Calculated properties

r²SCAN run on Sc4S (R-3m), P substituting for S, 1 in 7 finished: density of states within about 0.4 eV of the Fermi level = 1.260 states/eV per atom
vdW-DF-C09 run on PtSeTe (C2/m) finished: density of states within about 0.4 eV of the Fermi level = 0.360 states/eV per atom
r²SCAN run on Ga3Y7N2 (P2/m) finished: density of states within about 0.4 eV of the Fermi level = 0.387 states/eV per atom
r2SCAN-L run on Ti4ZnGa11 (P4mm) finished: density of states within about 0.4 eV of the Fermi level = 0.310 states/eV per atom